Computed values

## Pd$_{12}$Ta (space group Im-3, #204)
GGA-PBEsol results
bulk modulus B: 188 GPa

## GaS (space group Fm-3m)
r²SCAN results
bulk modulus B: 78 GPa
experiment: GaS (P63/mmc): bulk modulus = 37 GPa